DFT results

LiCo2GaO4 in C2/m, +3% biaxial strain in the (001) plane, other dimensions held; DFT-r2SCAN; ΔE vs. the undeformed cell 17.20 meV atom⁻¹; average in-plane normal stress (+ tensile, − compressive) 8.636 GPa
AlIn₂As₃ in Cc, -1% biaxial strain in the (010) plane; PET-OMAD-S (machine-learned potential); ΔE vs. the undeformed cell 1.762 meV atom⁻¹; average in-plane normal stress (+ tensile, − compressive) -1.090 GPa